Simulation summary

## baddeleyite-type HfO$_{2}$, Ru interstitial, charge +3, spin 1/2, about Ci symmetry, nucleus: O with 1 Ru at 1.98 Å and 3 Hf at 2.19 to 2.22 Å, 1.98 Å from the atom with the most spin, mean of 2 alike
r2SCAN on HSE06 geometries results
remark: in a test radical the isotropic part was over 25% off the all-electron value
¹⁷O hyperfine coupling (A$_{xx}$ + A$_{yy}$ + A$_{zz}$)/3: -9.57 MHz
¹⁷O axial hyperfine parameter b with A∥ = a + 2b: -11.8 MHz

## NF$_{2}$/α-cristobalite SiO$_{2}$(101), single-silanol density 4.9 nm⁻², not dissociated, surface concentration 0.61E14 cm-2
ωB97M-V//r2SCAN+rVV10 results
remark: the same calculation in r2SCAN+rVV10 missed its lab check; at best metastable, as a reacted form is lower in r2SCAN+rVV10
ΔE$_{ads}$ (negative means binding): -0.17 eV

## reaction Ta((CH3)3CNH)(NH)* → Ta((CH3)3CNH2)N* on N-terminated ε-TaN(10-11)
rev-vdW-DF2 results
TS N···H distance (bond cleavage): 1.31 Å
N–H distance in the transition state, forming bond: 1.37 Å
absolute value of the transition-state imaginary frequency, frozen slab: 1447 cm-1
net adsorbate charge at the transition state from Bader analysis: 0.03 e
ZPE correction to E$_{a}$,fwd: -0.11 eV

## clean amorphous InGaZnO$_{4}$ surface, O atom (in C2H5O; bonded to C, and to 2 Zn of the surface) of reacted Si(OEt)4 (split into C6H15O3Si (on O and Zn) and C2H5O (on Zn)), adsorbate coverage of 0.86 per nm²
r2SCAN on r2SCAN+rVV10 geometries results
remark: one small patch, and a learned potential made the glass; other products may be lower
ground-state QTAIM charge of O: -1.21 e
O Bader charge (core-hole state, incl. hole charge): -0.73 e
Bader electron gain ΔN of the adsorbate in response to core ionization (overestimates the transferred charge): 0.28

## hydroxylated monoclinic ZrO2(001), with 7.5 bridging OH per nm², reaction O-H* + Hf(NEtMe)4 → O-Hf(NEtMe)3* + HNEtMe (first ligand exchange), in-plane supercell area of 1.07 nm²
r2SCAN+rVV10 results
vacuum-referenced highest occupied level of the unreacted slab: -7.09 eV
lowest unoccupied orbital energy of the unreacted slab on the vacuum scale: -2.70 eV
top of the slab's occupied states referenced to vacuum after the step once any gaseous product has left: -4.87 eV
lowest unoccupied eigenvalue of the final-state slab (E$_{vac}$ = 0, any gas-phase product removed): -1.93 eV

## SiO$_{2}$ on strained Si$_{0.5}$Ge$_{0.5}$(001) lattice-matched in plane to Si, O atom (bonded to 2 Si at 1.60 to 1.64 Å with an angle of 150°; 3.0 Å from the defect's centre; 4.2 Å into the amorphous SiO2 from the interface) at interstitial H (charge -1; 4.5 Å into the amorphous SiO2 from the interface) in a stack
PBEsol ΔSCF on HSE06 geometries results
remark: atoms' shifts narrowly missed their lab check; one small model of the interface; the alloy is an ordered stand-in
O 1s XPS peak shift toward higher binding energy from the average position inside the amorphous SiO$_{2}$ before the defect is introduced: -1.04 eV
initial-state (IS) core-level shift ΔE$_{IS}$ of O 1s, with the mean binding energy inside the defect-free amorphous SiO$_{2}$ taken as zero: -0.83 eV
final-state relaxation component of the oxygen 1s photoemission shift from the average line inside the amorphous SiO$_{2}$ before the defect is introduced: -0.21 eV

## clean amorphous Al$_{2}$O$_{3}$ surface, surface Al atom (bonded to H and 3 O; level with the adsorbate-free surface's top heavy atom) beside reacted SiH4 (split into SiH3 (on O) and H (on Al)), adsorbate coverage of 0.90 per nm²
r2SCAN ΔSCF on r2SCAN+rVV10 geometries results
remark: its lab check passed, but had no case like this; one small patch, and a learned potential made the glass; its calibration, in a metal, may not carry over; other products may be lower
Al 2p3/2 core-level binding energy (CLBE, from the surface's pre-adsorption vacuum level, aligned to one measured peak): 79.29 eV

## Si(100)-(2×1), with one F on each dimer atom, etch step (*Ge)SiF3 + *Ge-F → *Ge + *Ge + SiF4(g) (SiF4 leaving, with a neighbour's F; once the site has reacted with 2 F2; Ge in place of three of the site's Si neighbours), 1.18 nm² cell
HSE06-D3(BJ)//r2SCAN+rVV10 results
remark: not checked against measurements
ΔE$_{rxn}$ before desorption of the products: -0.57 eV

## clean molybdenum (110) surface, reaction PhCOOH → C7H5O2* + H* (by C-H scission; PhCOOH = benzoic acid), A = 1.12 nm² per cell
r2SCAN+rVV10 results
Bader charge of the reacting Mo atom at the transition state: 0.32 e
Bader charge of the reacting C atom at the transition state: -0.42 e
Bader charge of the reacting H atom at the transition state: -0.16 e

## HBr adsorbed on hydroxylated wurtzite ZnO(0001), with 5.6 bridging OH per nm², coverage 0.92 per nm², intact
r2SCAN+rVV10 results
remark: the slab has an unscreened polarization field; at best metastable, as a reacted form is lower in r2SCAN+rVV10; a bond of the surface opens
surface deformation energy: 0.19 eV
energy cost of distorting the adsorbate from its free geometry to its adsorbed geometry: 0.00 eV
interaction energy between the distorted adsorbate and distorted surface: -0.41 eV
E$_{ads}$,nl (nonlocal dispersion part of the adsorption energy): -0.16 eV
ΔZPE of adsorption: 0.04 eV
highest harmonic wavenumber of the adsorbate: 2531 cm-1

## β-Si$_{3}$N$_{4}$, Os substituting for Si, N↑ − N↓ equivalent to 1 μB at q = -1 and 0 μB at q = -2, higher-lying local minimum at q = -1
r²SCAN results
remark: one charge is never the lowest (negative U); the spin is unsure; from an extrapolated curve; such barriers missed their lab check, and real ones can be far lower
classical barrier to hole trapping by the defect in charge state -2, from configuration-coordinate curves: 0.34 eV

## clean tungsten (110) surface, reaction MoCl5 → MoCl4* + Cl* at a full inhibitor layer of pyrrole (bound by pyrrole → C4H4N* + ½ H2; 4.7 per nm²), less one molecule per cell,, A = 1.48 nm² per cell
rev-vdW-DF2//r2SCAN+rVV10 results
remark: not checked against measurements; from a constrained structure, not a true saddle
apparent barrier (transition state vs. separated reactants): -1.85 eV
ΔE$_{TS}$ = E$_{TS}$(with inhibitor) − E$_{TS}$(without inhibitor), best site on each surface: 4.29 eV